1. the reaction Mo(acac)3(g) + 3/2 CH3CH(CH3)OH(g) → Mo(s) + 3/2 CH3C(CH3)O(g) + 6 C2H4(g) + 3 CO2(g), acac: acetylacetonate: ωB97M-V with measured sublimation enthalpies (remark: this method missed its lab check) change in enthalpy on reaction, ΔH, at 298 K 4.48 eV
2. 5-atom Co cluster on hydroxylated monoclinic HfO<sub>2</sub>(-111), with 2.3 terminal OH and 2.3 bridging OH per nm², unreacted on the surface: rev-vdW-DF2 (remark: the same calculation in r2SCAN+rVV10 missed its lab check) heaped or upright form energy, taken relative to the flat-lying form -0.07 eV
3. wurtzite AlN [P63mc], vacancy of Al next to a vacancy of N, net spin 1 μB at charge +1 and 0 μB at charge 0, in a metastable form at charge 0: HISS (remark: such values missed their lab check) emission FWHM at 0 K for electron capture in charge state +1 0.61 eV, luminescence band width at 0 K for capture of a hole by the defect with charge 0 0.58 eV
4. Cu (copper) [Fm-3m], zinc as a solute on the (100) face, unreconstructed vicinal (9 -1 1) surface, steps along [011], terrace width 11.4 Å, one Zn per 7.6 Å of step length, Zn substituting for a surface-layer Cu atom in the middle of the terrace: DFT (PBEsol) perpendicular distance d<sub>⊥</sub> above the bulk-terminated terrace 0.06 Å, shortest Zn-Cu interatomic distance 2.52 Å
5. gaseous BiH, name: bismuth monohydride: binary-encounter-Bethe (BEB) theory on G0W0 levels//ωB97X-D3(BJ) (remark: not checked against measurements) Maxwellian electron-impact ionization rate coefficient at T<sub>e</sub> = 2 eV 6.5e-16 m³/s, Maxwellian electron-impact ionization rate coefficient at T<sub>e</sub> = 3 eV 3.7e-15 m³/s, Maxwellian electron-impact ionization rate coefficient at T<sub>e</sub> = 5 eV 1.7e-14 m³/s, Maxwellian electron-impact ionization rate coefficient at T<sub>e</sub> = 10 eV 6.3e-14 m³/s
6. reaction SiCH3* + H* → CH4* + Si* on Si/Ti-terminated C54-TiSi2(131) (axes a < b < c): harmonic transition-state theory on RPBE//rev-vdW-DF2 log10 of the forward rate constant in site⁻¹ s⁻¹ at 200 °C and unit coverages -8.8, log10 of the forward rate constant in site⁻¹ s⁻¹ at 300 °C and unit coverages -4.9, log10 of the forward rate constant in site⁻¹ s⁻¹ at 400 °C and unit coverages -2.1, log10 k<sub>b</sub> (s⁻¹ per site, unit coverages) at 300 °C -7.0
7. (101) surface of α-cristobalite SiO<sub>2</sub> with 4.9 Q³ silanols/nm², band of the Hf-O stretch of OH bonded to Hf and Ta (mixed with the Ta-O stretch of OH bonded to Hf and Ta; one mode per cell) at the reacting site after the step Ta-O-H* + HfCl4 → Ta-O-HfCl3* + HCl (earlier: TaCl5 binds at O-H and loses Cl as HCl, then H2O replaces the grafted group's Cl with OH, releasing HCl (four times)), cell area 1.6 nm²: DFT (PBEsol) (remark: the product may have lower forms) mean bond distance of the stretching bonds 2.138 Å
8. amorphous Ga-Zn oxide (Ga:Zn = 2:1), O atom (bonded to 2 Ga and 1 Zn at 1.82 to 1.89 Å), defect-free, quenched sample 5: r2SCAN meta-GGA (remark: such values missed their lab check; a learned potential made the glass) ¹⁷O quadrupole coupling C_Q (eQV_zz/h) 5.28 MHz, quadrupolar asymmetry parameter η<sub>Q</sub> 0.53
9. HfZrO<sub>4</sub> (HZO) [Pc], Al<sub>Zr</sub>-Ti<sub>Hf</sub> pair, polar orthorhombic phase, Hf and Zr in alternate (001) planes, charge 0, spin 1/2, about C1 symmetry, nucleus: Hf with 7 O at 2.00 to 2.31 Å, 2.31 Å from the atom with the most spin: DD-PBE0 on HSE06 geometries (remark: a lower, rearranged state exists; the isotropic part lacks core polarization) isotropic hyperfine coupling constant of ¹⁷⁷Hf -12.1 MHz, ¹⁷⁷Hf dipolar HFC A<sub>dip</sub> (A∥ = A<sub>iso</sub> + 2A_dip) -0.20 MHz
10. gas-phase ligand exchange Sc(MeCp)3 + Al(CH3)3 → Sc(MeCp)2(CH3) + Al(MeCp)(CH3)2: transition-state theory with Eckart tunneling on PW6B95-D3(BJ)//ωB97X-D3(BJ) (remark: not checked against measurements; overstated, as the saddle lies below the reactants) log10 rate constant (cm3 molecule-1 s-1, 100 °C, high-P limit) -16.1, log10 rate constant (cm3 molecule-1 s-1, 200 °C, high-P limit) -15.2, log10 rate constant (cm3 molecule-1 s-1, 300 °C, high-P limit) -15.2, log10 rate constant (cm3 molecule-1 s-1, 400 °C, high-P limit) -15.2
11. amorphous In-Ga-Zn oxide (In:Ga:Zn = 3:1:2), Ga atom (bonded to 4 O; to 5 O without the defect; 2.28 Å from the defect) at an O vacancy holding two H (charge 0; as two H on metals; the missing O was bonded to 2 In, 1 Ga and 1 Zn; nearest metals In at 2.0 Å, In at 2.2 Å, Ga at 2.3 Å, Zn at 2.8 Å and Ga at 3.3 Å): r2SCAN meta-GGA (remark: such values missed their lab check; a learned potential made the glass; includes a lasting rearrangement of the glass) gallium-71 quadrupolar coupling C_Q 12.6 MHz, quadrupolar asymmetry parameter η<sub>Q</sub> 0.54
12. isolated Ag adatom on strained Ir(111) (in-plane ε<sub>xx</sub> = ε<sub>yy</sub> = −1.5%): transition-state theory on r²SCAN+rVV10 (remark: not checked against measurements; only a scale, as the barrier is under 3 kT) surface-diffusion hop rate per path, lowest-barrier direction, 250 °C 1.3e+11 s⁻¹, surface-diffusion hop rate per path, lowest-barrier direction, 400 °C 2.2e+11 s⁻¹
13. Si(100)(2×1)-F, one F atop each dimer atom, etch step F(g) → F (on the site's own Sn), with none of the surface's bonds parted (the first reaction of F• near the Sn-Si back bond of (*Si)2SnF2; once the site has reacted with 1 F2; Sn in place of the reacting Si atom), 1.18 nm² surface cell: RPBE//r²SCAN+rVV10 (remark: r2SCAN+rVV10 missed its lab check on barriers; a barrierless path may exist; another bond may react more easily; its electronic state is in doubt; semilocal DFT tends to lower or remove radicals' barriers; the etchant has already bound at the start; the saddle covers only part of the step; the saddle may be that of another motion) reverse activation energy 0.14 eV
14. structurally rearranged amorphous Si<sub>3</sub>N<sub>4</sub> surface bearing NH<sub>2</sub> and NH groups, one impact of a neutral 25 eV Ne atom, incident along the normal, aimed at a point 0.1 Å from the highest Si atom, on a line that passes 0.60 Å from H 0.7 Å above the top and 0.66 Å from N at the top, slab at 0 K, at the moment of the greatest force on the projectile: r²SCAN+rVV10 on r²SCAN geometries (remark: not checked against measurements; one trajectory, not a mean; a learned potential made the glass) E<sub>pot</sub> − E<sub>pot</sub>(slab at rest, projectile at ∞) 8.64 eV
15. rutile GeO2 [P42/mnm], N on O's site, net spin 1 μB at charge +2 and 0 μB at charge +1, in a metastable form at charge +2: HSE06 hybrid DFT (remark: one charge is never the lowest (negative U)) (+2/+1) level relative to the valence band maximum 0.57 eV, (+2/+1) level's depth below the conduction band minimum 3.21 eV
16. bixbyite In2O3 [Ia-3], Mo on In's site next to interstitial O, in its lowest form at each charge: DD-r²SCAN (remark: not checked against measurements) relaxation volume at charge +1, Fermi level at the top of the valence band 1.7 Å^3, relaxation volume (charge state +1, electron reservoir at the CBM) 7.4 Å^3, (dE_f/dε_∥)_min over orientations, (001) biaxial strain, tension positive, q = +1, E<sub>F</sub> = E<sub>VBM</sub> -47 meV/%, largest (most positive) strain derivative of the formation energy among defect orientations, (001) biaxial tension, charge state +1, Fermi level at the valence band maximum -4 meV/%, strain derivative of the defect formation energy for uniaxial stress along [110] (tensile strain positive), charge state +1, E<sub>F</sub> at the VBM, minimum over defect orientations -48 meV/%, formation energy change per unit tensile strain under [110] uniaxial stress, highest value over orientations, q = +1, E<sub>F</sub> at the valence band maximum 45 meV/%
17. GaN (gallium nitride), Sc<sub>Ga</sub>-Va<sub>N</sub> pair, most favourable atomic arrangement for each defect charge: r2SCAN meta-GGA (remark: the spin is unsure; one charge would lose its carrier to a band; not checked against measurements) (0/-1) level relative to the valence band maximum 2.50 eV, d(E<sub>T</sub> − E<sub>V</sub>)/dp, 0/-1 level 6 meV/GPa, d[E<sub>C</sub> − ε(0/-1)]/dP 30 meV/GPa
18. perovskite SrZrO<sub>3</sub> with 1 substitutional In_Zr and 1 interstitial H in 8 formula units, lowest-energy config. found, stress σ = 0, s.g. P1: r²SCAN+rVV10 (remark: not checked against measurements) mean distance between strontium and its coordinating neighbours 2.660 Å, minimum first-shell bond length R<sub>min</sub> of Sr 2.453 Å, CN_eff(Sr) 7.6, maximum Sr displacement from the ideal position 0.30 Å, mean distance between zirconium and its coordinating neighbours 2.098 Å, minimum first-shell bond length R<sub>min</sub> of Zr 1.965 Å
19. formation of [VO(C<sub>6</sub>H<sub>5</sub>O<sub>2</sub>)<sub>2</sub>(H<sub>2</sub>O)<sub>2</sub>]⁺ from [VO(C<sub>6</sub>H<sub>5</sub>O<sub>2</sub>)(OH)(H<sub>2</sub>O)<sub>2</sub>]⁺ and C<sub>6</sub>H<sub>6</sub>O<sub>2</sub> in aqueous solution with release of H<sub>2</sub>O, ligand, in any protonation state: catecholate: PBE0-D3(BJ)/SMD//B3LYP-D4 with no outer waters (remark: not checked against measurements, and ωB97M-V/SMD's mean absolute error on binding constants is 9.3 log units) log_10 K (25 °C) 0.8
20. cubic zinc sulphide, interstitial Cr diffusion, path: the lowest for long-range travel, charge +1: r2SCAN meta-GGA (remark: not checked against measurements) lowest principal value of the migration dipole tensor, P<sub>saddle</sub> − ⟨P<sub>ground</sub>⟩ with the ground state averaged over its orientations (positive when it dilates the lattice) -0.5 eV, middle principal value of the elastic dipole difference between the transition state and the orientational average of the ground state, positive for expansion 3.4 eV, maximum eigenvalue of the elastic dipole difference P<sub>saddle</sub> − ⟨P<sub>gs</sub>⟩, with ⟨ ⟩ the average over orientations (positive = expansive) 3.4 eV
21. HfSiO<sub>4</sub> (amorphous), reaction Si-O + CH3OH → Si-OCH3 + H-O of one molecule with one Si-O bond, attack at the Si of one SiO4 unit, 1.62 Å bond taken as typical, leaving O shared by 2 Si with a bridging angle of 133°: transition-state theory on r²SCAN+rVV10 (remark: not checked against measurements; a learned potential made the glass; may be several orders of magnitude too high; the search is unsure in glasses with a metal; no tunnelling or back reaction) lg k at 25 °C (rate constant k in s⁻¹, reactant molecule already beside the bond) 1.2, lg r at 25 °C (reaction frequency r per bond in s⁻¹, gas uptake equilibrated at 1 bar) -27.0
22. reaction N2H4* → 2 NH2* on Ru(0001) precovered with 2.0 tmm per nm², 1.02 nm² cell, tmm: trimethylenemethane: rev-vdW-DF2 (remark: this method missed its lab check on clean surfaces' barriers; any barrier to entering the layer is left out) transition-state energy relative to the gas-phase reactant -1.04 eV
23. otherwise unpassivated InSb(110) surface, reaction AsH3(g) + Cl* → AsH2* + HCl(g) (exchange with a surface group; the molecule's H atom bonds to the surface group's Cl atom, and the rest of the molecule stays on the surface) at a surface In atom, H bonded to a neighbouring Sb, A = 1.80 nm² per cell: rev-vdW-DF2//r²SCAN+rVV10 (remark: not checked against measurements) adsorption energy of the reactant before it reacts (negative values mean binding) -0.53 eV, reaction energy after desorption of the gaseous product, relative to the separated reactants 0.50 eV, E<sub>rxn</sub> with the gaseous product still adsorbed, relative to the separated reactants 0.33 eV, product desorption energy 0.17 eV
24. θ-Al2O3 [C2/m], Cr migration by the interstitial mechanism, path: the lowest for long-range travel along one line, charge 0: r2SCAN meta-GGA (remark: not checked against measurements) migration barrier 0.09 eV
25. 4H-silicon carbide, Cl at the C position adjacent to vanadium at the Si position, in the hh configuration (C on h, Si on h), M = 2 μB (q = 0) and 3 μB (q = -1), metastable structure at q = 0: HSE06 hybrid DFT (remark: the spin is unsure; depends on the cell's size; such barriers missed their lab check, and real ones can be far lower) classical activation energy for electron capture at charge 0, from the CC diagram 0.00 eV, Marcus barrier for electron capture in charge state 0 0.00 eV
26. the gas-phase protolysis CrO2Cl2 + N2H4 → CrO2(NH2NH)Cl + HCl: r²SCAN-D4//ωB97X-D3(BJ) (remark: the same calculation in ωB97M-V missed its lab check on transition metals' reaction enthalpies) enthalpy of reaction at 298 K -6.5 kJ mol⁻¹
27. clean (-111) surface of ZrO<sub>2</sub> in the monoclinic phase, band of the Zr-O stretch of O bonded to Mo and Zr (mixed with the Mo-O stretch of O bonded to Mo and three Zr; Mo-Cl stretch of Cl bonded to Mo; one mode per cell) at the reacting site after the step MoO2Cl2 → MoO2Cl* + Cl*, cell area 1.3 nm²: DFT (PBEsol) (remark: such values missed their lab check in r2SCAN+rVV10; the product may have lower forms) ν̃_harm 471 1/cm
28. a bilayer of α-In2Se3-type In2Te3 (fourfold side down) in AbBcA CaAbC stacking, sites lettered from the bottom, anions in capitals: optB86b-vdW (remark: not checked against measurements; rough, as the gap is nearly or fully closed; a layer's own planes slip at some shifts, so it may keep its form only by symmetry) out-of-plane potential difference (top minus bottom, in vacuum) -1389.9 mV, interlayer shear mode frequency in the rigid-layer approximation 10.4 1/cm, layer-breathing phonon frequency with the layers treated as rigid 19.1 1/cm
29. an adlayer of atomic O on Al-terminated Ni2Al3(10-11), 1.21 nm² cell: r²SCAN+rVV10//rev-vdW-DF2 (remark: not checked against measurements; the surface itself rearranges) integral formation energy per adsorbate at 6.6 nm⁻², referred to gaseous O<sub>2</sub> -4.67 eV, integral formation energy per adsorbate at 12.4 nm⁻², referred to gaseous O<sub>2</sub> -4.56 eV
30. regular Ga-O bond in the near-interface region of Al<sub>2</sub>SiO<sub>5</sub> on the (0001) surface of GaN, 0.1 Å into the amorphous Al2SiO5 from interface 1, the Ga face, (0001), of GaN against Al2SiO5, total charge 0, reaction: Ga-O + H2 → Ga-H + H-O: r²SCAN + harmonic transition-state theory (remark: one path at one site in one model; the products have a lower arrangement; only H's modes are counted, with one too many at the saddle; no tunnelling; not checked against measurements) reverse H/D kinetic isotope effect at 125 °C 1.3, reverse H/D kinetic isotope effect at 400 °C 1.1
31. ZnInGaO<sub>4</sub> (indium gallium zinc oxide) [R3m], Y<sub>Ga</sub> defect, modeled as ordered, uncharged defects at 1E20/cm³: r²SCAN + T-matrix and Boltzmann transport (remark: this method missed its lab check; the real, disordered material conducts heat much less well) κ<sub>L</sub> ∥ c at 300 K 16.3 W m⁻¹ K⁻¹
32. TiN (titanium nitride) [Fm-3m], Be diffusing by the vacancy mechanism, substitutional on the N site, paired with V_N: RPBE on r²SCAN geometries (remark: not checked against measurements) vacancy–solute binding energy, positive for attraction 0.05 eV